Within HSE06, the titanium phosphide Ti₆P (P-31m, #162) (remark: without LO-TO splitting) is found to have a highest phonon wavenumber at q = 0 (without LO–TO splitting) of 478 cm⁻¹. Within HSEsol, LuAlB₂O₆ (R-3, #148) is found to have a calculated band gap Eg of 7.62 eV. Within EAM (force field), the Ni-Ag compound Ni₃Ag (Pmm2, #25) is found to have an atomic volume of 12.9 Å³/atom. the potassium rubidium palladium hydride KRb₃Pd₂H₄ (Amm2, #38) was studied in LDA, where its electron effective mass m* equals 0.31 m0. CaPd₂GeSi (I4mm, #107) was studied in r2SCAN, where its atomic volume equals 18.0 Å³/atom. MgCd3SeTe3 (Cm) was studied in AM05, where its electron effective mass m* equals 0.09 m0. the scandium indium lead chloride ScInPbCl₆ (P312, #149) was studied in HSE06, where its atomic volume equals 33.2 Å³/atom. Within PET-MAD-S 1.6 (machine-learned potential), KBrI₂ (P6₃/mmc, #194) is found to have an atomic volume of 57.2 Å³/atom.